W3SiO8 (C222, #21)
functional: rev-vdW-DF2
remark: doubtful: it includes the strain energy of another functional's geometry
excess enthalpy over a mechanical mixture of I41/amd WO2 and I41/amd SiO2: 77.55 meV atom⁻¹